Relaxed structures from a DFT study of the step AsH3(g) → AsH2* + H* (at the two atoms of one dimer (bare Si and bare C)) on clean Si(001)-2×1

They can include metastable forms, forms that only their symmetry keeps from distorting, and reference structures, such as a clean host or a free molecule. Many lattices were held, and may come from another functional. Learned potentials proposed many of the starting structures, and made any amorphous part.

A slab (1 As, 1 C, 35 H and 111 Si atoms), relaxed in r2SCAN+rVV10 with the first 64 atoms held:
148
Lattice="15.3748 0 0 0 15.3748 0 0 0 21" pbc="T T F"
H 1.922 0.789 4.75
H 5.766 0.789 4.75
H 9.609 0.789 4.75
H 13.453 0.789 4.75
H 1.922 3.055 4.75
H 5.766 3.055 4.75
H 9.609 3.055 4.75
H 13.453 3.055 4.75
H 1.922 4.633 4.75
H 5.766 4.633 4.75
H 9.609 4.633 4.75
H 13.453 4.633 4.75
H 1.922 6.899 4.75
H 5.766 6.899 4.75
H 9.609 6.899 4.75
H 13.453 6.899 4.75
H 1.922 8.476 4.75
H 5.766 8.476 4.75
H 9.609 8.476 4.75
H 13.453 8.476 4.75
H 1.922 10.742 4.75
H 5.766 10.742 4.75
H 9.609 10.742 4.75
H 13.453 10.742 4.75
H 1.922 12.32 4.75
H 5.766 12.32 4.75
H 9.609 12.32 4.75
H 13.453 12.32 4.75
H 1.922 14.586 4.75
H 5.766 14.586 4.75
H 9.609 14.586 4.75
H 13.453 14.586 4.75
Si 1.922 1.922 5.718
Si 5.766 1.922 5.718
Si 9.609 1.922 5.718
Si 13.453 1.922 5.718
Si 1.922 5.766 5.718
Si 5.766 5.766 5.718
Si 9.609 5.766 5.718
Si 13.453 5.766 5.718
Si 1.922 9.609 5.718
Si 5.766 9.609 5.718
Si 9.609 9.609 5.718
Si 13.453 9.609 5.718
Si 1.922 13.453 5.718
Si 5.766 13.453 5.718
Si 9.609 13.453 5.718
Si 13.453 13.453 5.718
Si 0 1.922 7.077
Si 3.844 1.922 7.077
Si 7.687 1.922 7.077
Si 11.531 1.922 7.077
Si 0 5.766 7.077
Si 3.844 5.766 7.077
Si 7.687 5.766 7.077
Si 11.531 5.766 7.077
Si 0 9.609 7.077
Si 3.844 9.609 7.077
Si 7.687 9.609 7.077
Si 11.531 9.609 7.077
Si 0 13.453 7.077
Si 3.844 13.453 7.077
Si 7.687 13.453 7.077
Si 11.531 13.453 7.077
Si 3.907 0 8.432
Si 7.674 0 8.439
Si 11.587 0 8.436
Si 15.351 0 8.439
Si 3.868 3.848 8.443
Si 7.626 3.844 8.433
Si 11.558 3.841 8.427
Si 15.306 3.85 8.44
Si 3.907 7.687 8.431
Si 7.65 7.687 8.413
Si 11.6 7.687 8.415
Si 15.37 7.687 8.427
Si 3.868 11.527 8.443
Si 7.626 11.531 8.433
Si 11.558 11.533 8.428
Si 15.305 11.525 8.44
Si 9.626 7.686 9.629
Si 1.95 0 9.688
Si 9.638 0 9.707
Si 1.891 3.847 9.69
Si 9.594 3.82 9.672
Si 1.957 7.687 9.692
Si 1.891 11.528 9.69
Si 9.593 11.555 9.672
Si 5.794 0 9.892
Si 13.469 0 9.9
Si 5.749 3.858 9.909
Si 13.412 3.861 9.909
Si 5.79 7.687 9.889
Si 13.49 7.688 9.865
Si 5.749 11.517 9.909
Si 13.412 11.514 9.91
Si 9.567 5.758 10.931
Si 9.569 9.615 10.929
Si 1.92 1.922 11.013
Si 9.611 1.924 11.027
Si 1.92 5.766 11.02
Si 1.92 9.608 11.021
Si 1.919 13.452 11.013
Si 9.61 13.451 11.028
Si 5.766 1.925 11.302
Si 13.443 1.931 11.306
Si 5.794 5.789 11.324
Si 13.421 5.81 11.312
Si 5.794 9.585 11.323
Si 13.421 9.566 11.312
Si 13.443 13.444 11.307
Si 5.766 13.451 11.303
Si 3.733 1.819 12.548
Si 0.103 2.03 12.547
Si 7.868 5.749 12.534
Si 11.325 6.037 12.479
Si 11.324 9.339 12.479
Si 7.869 9.627 12.53
Si 0.103 13.343 12.547
Si 3.733 13.559 12.548
Si 11.414 1.883 12.563
Si 7.794 2.031 12.554
Si 0.093 5.669 12.551
Si 3.744 5.879 12.555
Si 3.745 9.497 12.554
Si 0.093 9.704 12.551
Si 7.794 13.342 12.554
Si 11.413 13.493 12.564
Si 0.985 -0.001 13.282
Si 8.676 -0.001 13.286
Si 2.853 3.851 13.282
Si 10.516 3.959 13.31
Si 0.994 7.687 13.291
C 10.755 7.687 13.336
Si 10.513 11.417 13.312
Si 2.854 11.526 13.282
Si 8.776 7.689 13.581
Si 8.302 3.89 13.948
Si 3.209 0.001 14.004
Si 10.894 0.001 13.972
Si 0.625 3.847 14
Si 3.216 7.688 14.017
Si 0.626 11.526 14
Si 8.299 11.484 13.951
H 11.168 7.69 14.355
H 6.953 7.737 15.754
As 8.461 7.823 15.937
H 8.576 6.309 16.087

A slab (1 As, 1 C, 35 H and 111 Si atoms), relaxed in rev-vdW-DF2 with the first 64 atoms held:
148
Lattice="15.3748 0 0 0 15.3748 0 0 0 21" pbc="T T F"
H 1.922 0.789 4.75
H 5.766 0.789 4.75
H 9.609 0.789 4.75
H 13.453 0.789 4.75
H 1.922 3.055 4.75
H 5.766 3.055 4.75
H 9.609 3.055 4.75
H 13.453 3.055 4.75
H 1.922 4.633 4.75
H 5.766 4.633 4.75
H 9.609 4.633 4.75
H 13.453 4.633 4.75
H 1.922 6.899 4.75
H 5.766 6.899 4.75
H 9.609 6.899 4.75
H 13.453 6.899 4.75
H 1.922 8.476 4.75
H 5.766 8.476 4.75
H 9.609 8.476 4.75
H 13.453 8.476 4.75
H 1.922 10.742 4.75
H 5.766 10.742 4.75
H 9.609 10.742 4.75
H 13.453 10.742 4.75
H 1.922 12.32 4.75
H 5.766 12.32 4.75
H 9.609 12.32 4.75
H 13.453 12.32 4.75
H 1.922 14.586 4.75
H 5.766 14.586 4.75
H 9.609 14.586 4.75
H 13.453 14.586 4.75
Si 1.922 1.922 5.718
Si 5.766 1.922 5.718
Si 9.609 1.922 5.718
Si 13.453 1.922 5.718
Si 1.922 5.766 5.718
Si 5.766 5.766 5.718
Si 9.609 5.766 5.718
Si 13.453 5.766 5.718
Si 1.922 9.609 5.718
Si 5.766 9.609 5.718
Si 9.609 9.609 5.718
Si 13.453 9.609 5.718
Si 1.922 13.453 5.718
Si 5.766 13.453 5.718
Si 9.609 13.453 5.718
Si 13.453 13.453 5.718
Si 0 1.922 7.077
Si 3.844 1.922 7.077
Si 7.687 1.922 7.077
Si 11.531 1.922 7.077
Si 0 5.766 7.077
Si 3.844 5.766 7.077
Si 7.687 5.766 7.077
Si 11.531 5.766 7.077
Si 0 9.609 7.077
Si 3.844 9.609 7.077
Si 7.687 9.609 7.077
Si 11.531 9.609 7.077
Si 0 13.453 7.077
Si 3.844 13.453 7.077
Si 7.687 13.453 7.077
Si 11.531 13.453 7.077
Si 3.906 0 8.444
Si 7.675 0 8.449
Si 11.586 0 8.448
Si 7.625 3.844 8.445
Si 11.559 3.841 8.438
Si 3.907 7.687 8.443
Si 7.65 7.687 8.424
Si 11.601 7.687 8.427
Si 15.372 7.687 8.437
Si 7.625 11.531 8.445
Si 11.559 11.534 8.438
Si 15.35 0 8.45
Si 3.867 3.848 8.453
Si 15.306 3.85 8.453
Si 3.868 11.527 8.453
Si 15.305 11.525 8.453
Si 1.948 0 9.712
Si 9.636 0 9.732
Si 1.893 3.847 9.715
Si 9.596 3.816 9.692
Si 1.956 7.688 9.717
Si 9.626 7.686 9.652
Si 1.893 11.528 9.715
Si 9.595 11.56 9.693
Si 5.795 0.001 9.909
Si 13.469 0.001 9.919
Si 5.747 3.859 9.927
Si 13.411 3.861 9.929
Si 5.791 7.687 9.908
Si 13.492 7.688 9.882
Si 5.747 11.517 9.927
Si 13.411 11.514 9.929
Si 1.918 1.923 11.049
Si 9.567 5.755 10.961
Si 9.569 9.619 10.959
Si 1.918 13.452 11.048
Si 9.608 1.924 11.064
Si 1.919 5.767 11.057
Si 1.92 9.608 11.058
Si 9.608 13.452 11.064
Si 5.765 1.925 11.326
Si 13.442 1.931 11.332
Si 13.424 5.81 11.337
Si 5.794 9.586 11.348
Si 13.423 9.566 11.338
Si 13.442 13.444 11.333
Si 5.765 13.451 11.326
Si 5.794 5.789 11.35
Si 11.33 6.035 12.518
Si 11.329 9.341 12.518
Si 3.738 1.809 12.589
Si 11.417 1.875 12.606
Si 0.096 2.04 12.59
Si 7.786 2.043 12.598
Si 0.089 5.66 12.595
Si 7.866 5.737 12.572
Si 3.75 5.889 12.598
Si 3.751 9.488 12.598
Si 7.867 9.638 12.568
Si 0.089 9.713 12.595
Si 0.097 13.334 12.589
Si 7.786 13.332 12.598
Si 11.416 13.502 12.607
Si 3.738 13.569 12.589
Si 0.985 0 13.324
Si 8.672 0 13.328
Si 2.854 3.851 13.325
Si 0.997 7.687 13.338
Si 2.855 11.527 13.324
Si 10.504 3.955 13.355
C 10.757 7.688 13.382
Si 10.502 11.422 13.357
Si 8.768 7.689 13.619
Si 8.273 3.893 14.045
Si 8.271 11.482 14.045
Si 3.225 0.002 14.09
Si 10.908 0.001 14.065
Si 0.609 3.847 14.088
Si 3.237 7.689 14.105
Si 0.61 11.527 14.087
H 11.172 7.69 14.41
H 6.906 7.771 15.777
As 8.427 7.82 15.993
H 8.495 6.286 16.126

A slab (1 As, 1 C, 35 H and 111 Si atoms), relaxed in PBEsol with the first 64 atoms held:
148
Lattice="15.3748 0 0 0 15.3748 0 0 0 21" pbc="T T F"
H 1.922 0.789 4.75
H 5.766 0.789 4.75
H 9.609 0.789 4.75
H 13.453 0.789 4.75
H 1.922 3.055 4.75
H 5.766 3.055 4.75
H 9.609 3.055 4.75
H 13.453 3.055 4.75
H 1.922 4.633 4.75
H 5.766 4.633 4.75
H 9.609 4.633 4.75
H 13.453 4.633 4.75
H 1.922 6.899 4.75
H 5.766 6.899 4.75
H 9.609 6.899 4.75
H 13.453 6.899 4.75
H 1.922 8.476 4.75
H 5.766 8.476 4.75
H 9.609 8.476 4.75
H 13.453 8.476 4.75
H 1.922 10.742 4.75
H 5.766 10.742 4.75
H 9.609 10.742 4.75
H 13.453 10.742 4.75
H 1.922 12.32 4.75
H 5.766 12.32 4.75
H 9.609 12.32 4.75
H 13.453 12.32 4.75
H 1.922 14.586 4.75
H 5.766 14.586 4.75
H 9.609 14.586 4.75
H 13.453 14.586 4.75
Si 1.922 1.922 5.718
Si 5.766 1.922 5.718
Si 9.609 1.922 5.718
Si 13.453 1.922 5.718
Si 1.922 5.766 5.718
Si 5.766 5.766 5.718
Si 9.609 5.766 5.718
Si 13.453 5.766 5.718
Si 1.922 9.609 5.718
Si 5.766 9.609 5.718
Si 9.609 9.609 5.718
Si 13.453 9.609 5.718
Si 1.922 13.453 5.718
Si 5.766 13.453 5.718
Si 9.609 13.453 5.718
Si 13.453 13.453 5.718
Si 0 1.922 7.077
Si 3.844 1.922 7.077
Si 7.687 1.922 7.077
Si 11.531 1.922 7.077
Si 0 5.766 7.077
Si 3.844 5.766 7.077
Si 7.687 5.766 7.077
Si 11.531 5.766 7.077
Si 0 9.609 7.077
Si 3.844 9.609 7.077
Si 7.687 9.609 7.077
Si 11.531 9.609 7.077
Si 0 13.453 7.077
Si 3.844 13.453 7.077
Si 7.687 13.453 7.077
Si 11.531 13.453 7.077
Si 3.912 0 8.433
Si 7.675 0 8.437
Si 11.59 0 8.438
Si 15.351 0 8.438
Si 3.868 3.848 8.442
Si 7.618 3.844 8.433
Si 11.56 3.841 8.424
Si 15.301 3.849 8.441
Si 0 7.688 8.425
Si 3.915 7.687 8.431
Si 7.651 7.687 8.411
Si 11.609 7.687 8.416
Si 3.868 11.527 8.442
Si 7.618 11.531 8.433
Si 11.559 11.533 8.425
Si 15.3 11.525 8.441
Si 9.631 7.687 9.627
Si 1.951 0 9.687
Si 9.637 0.002 9.711
Si 1.89 3.846 9.689
Si 9.593 3.811 9.664
Si 1.962 7.688 9.692
Si 1.89 11.528 9.69
Si 9.592 11.563 9.667
Si 5.8 0.001 9.893
Si 13.473 0.002 9.899
Si 5.744 3.859 9.91
Si 13.408 3.863 9.908
Si 5.797 7.688 9.89
Si 13.499 7.689 9.862
Si 5.745 11.516 9.911
Si 13.408 11.514 9.909
Si 9.569 5.751 10.923
Si 9.567 9.622 10.925
Si 1.919 1.922 11.016
Si 9.604 1.925 11.034
Si 1.921 5.766 11.023
Si 1.921 9.609 11.024
Si 1.919 13.453 11.015
Si 9.606 13.453 11.033
Si 5.766 1.926 11.299
Si 13.442 1.933 11.3
Si 5.799 5.789 11.32
Si 13.425 5.811 11.305
Si 5.799 9.585 11.322
Si 13.424 9.567 11.306
Si 13.442 13.445 11.301
Si 5.766 13.451 11.298
Si 3.736 1.802 12.545
Si 0.098 2.048 12.545
Si 0.092 5.652 12.549
Si 7.874 5.734 12.527
Si 11.331 6.044 12.466
Si 11.329 9.333 12.467
Si 7.873 9.643 12.534
Si 0.091 9.721 12.549
Si 0.099 13.326 12.544
Si 3.736 13.579 12.546
Si 11.416 1.871 12.557
Si 7.787 2.059 12.56
Si 3.751 5.898 12.551
Si 3.751 9.481 12.551
Si 7.788 13.325 12.555
Si 11.416 13.51 12.557
Si 0.994 0 13.231
Si 8.681 0.004 13.227
Si 2.844 3.854 13.23
Si 1.007 7.687 13.245
Si 2.845 11.526 13.23
Si 10.496 3.961 13.252
C 10.759 7.687 13.326
Si 10.496 11.421 13.253
Si 8.784 7.687 13.559
Si 3.203 0.003 14.027
Si 10.886 0.003 13.987
Si 0.631 3.848 14.024
Si 8.298 3.903 13.989
Si 3.216 7.689 14.039
Si 0.632 11.526 14.022
Si 8.299 11.484 13.984
H 11.165 7.691 14.357
H 6.949 7.771 15.714
As 8.466 7.749 15.922
H 8.465 6.209 15.969
